r2SCAN meta-GGA run on Sc₃RuC₄ (Immm, orthorhombic), (100)-oriented surface finished: surface formation energy = 2.3 J m⁻²
r2SCAN meta-GGA run on Ti5ON4 (Immm), (010) surface finished: surface formation energy = 1.4 J m⁻²
r2SCAN+rVV10 run on SiPN₃ (Pmn2₁, orthorhombic), (110)-oriented surface finished: surface formation energy = 1.5 J m⁻²
r2SCAN+rVV10 run on orthorhombic GeS (Pnma, orthorhombic), (001)-oriented surface finished: surface formation energy = 0.4 J m⁻²
r2SCAN+rVV10 run on HgSbAs (I212121), (211) surface (remark: perhaps lowered by a distortion) finished: surface formation energy = 0.4 J m⁻²
r2SCAN meta-GGA run on LiCaMgSiN3 (C2/m), (11-2) surface finished: surface formation energy = 1.2 J m⁻²
r2SCAN meta-GGA run on Fe₅B₆ (Cmmm, orthorhombic), (131)-oriented surface finished: surface formation energy = 1.8 J m⁻²
r2SCAN meta-GGA run on ThMg2 (Fd-3m), (210) surface finished: surface formation energy = 1.1 J m⁻²
r2SCAN+rVV10 run on In₅SnSb₃Te (P1, triclinic), (21̄0)-oriented surface finished: surface formation energy = 0.5 J m⁻²
r2SCAN meta-GGA run on BaGe₇P₁₂ (R3̄, rhombohedral), (21̄1̄3)-oriented surface finished: surface formation energy = 0.0 J m⁻²
r2SCAN meta-GGA run on Mg₂RhCu₃ (R3̄m, rhombohedral), (112̄6)-oriented surface finished: surface formation energy = 1.5 J m⁻²
r2SCAN meta-GGA run on orthorhombic perovskite CaZrO₃, (101)-oriented surface finished: surface formation energy = 1.4 J m⁻²
r2SCAN meta-GGA run on MnNiRhSn (F4̄3m, cubic), (331)-oriented surface finished: surface formation energy = 1.4 J m⁻²
r2SCAN meta-GGA run on Th2Zn17-type Sm₂Fe₁₅Al₂ (R3̄m, rhombohedral), (101̄0)-oriented surface finished: surface formation energy = 1.9 J m⁻²
r2SCAN meta-GGA run on Fe₇Co₂ (P3̄m1, trigonal), (011̄3)-oriented surface finished: surface formation energy = 2.6 J m⁻²
r2SCAN meta-GGA run on Zr₃TiO (Pm3̄m, cubic), (211)-oriented surface finished: surface formation energy = 1.9 J m⁻²
r2SCAN+rVV10 run on ZnAlSbTe (R3m), (01-18) surface finished: surface formation energy = 0.6 J m⁻²
r2SCAN meta-GGA run on FeCo₂B (Pnma, orthorhombic), (001)-oriented surface finished: surface formation energy = 2.7 J m⁻²
r2SCAN+rVV10 run on SiI₂Br (C2/m, monoclinic), (111)-oriented surface finished: surface formation energy = 0.1 J m⁻²
r2SCAN+rVV10 run on NaZn₂GaSe₄ (I4̄, tetragonal), (101)-oriented surface (remark: may be polar) finished: surface formation energy = 0.6 J m⁻²
r2SCAN meta-GGA run on orthorhombic SiS₂, (310)-oriented surface finished: surface formation energy = 0.0 J m⁻²
r2SCAN+rVV10 run on Zn₅TeSe₄ (I4̄, tetragonal), (100)-oriented surface finished: surface formation energy = 0.7 J m⁻²
r2SCAN meta-GGA run on antifluorite K2O (Fm-3m), (211) surface finished: surface formation energy = 0.4 J m⁻²
r2SCAN meta-GGA run on Sr2Rh5B4 (Fmmm), (010) surface finished: surface formation energy = 1.4 J m⁻²
r2SCAN meta-GGA run on SrAlIO6 (P-31c), (0001) surface (remark: may be polar) finished: surface formation energy = 2.3 J m⁻²
r2SCAN meta-GGA run on NaAsF₆ (Fm3̄m, cubic), (111)-oriented surface finished: surface formation energy = 0.2 J m⁻²
r2SCAN meta-GGA run on BaBS₃ (P1, triclinic), (111)-oriented surface (remark: may be polar) finished: surface formation energy = 0.4 J m⁻²
r2SCAN+rVV10 run on Tl₄SeI₂ (Cmce, orthorhombic), (111)-oriented surface (remark: perhaps lowered by a distortion) finished: surface formation energy = 0.2 J m⁻²
r2SCAN+rVV10 run on Al2VO5 (Cmcm), (100) surface finished: surface formation energy = 1.4 J m⁻²
r2SCAN meta-GGA run on CuCrRhSe₄ (Imma, orthorhombic), (110)-oriented surface finished: surface formation energy = 0.7 J m⁻²
r2SCAN+rVV10 run on defect chalcopyrite ZnGa₂Te₄, (103)-oriented surface finished: surface formation energy = 0.5 J m⁻²
r2SCAN+rVV10 run on AsCl3 (P212121), (012) surface finished: surface formation energy = 0.1 J m⁻²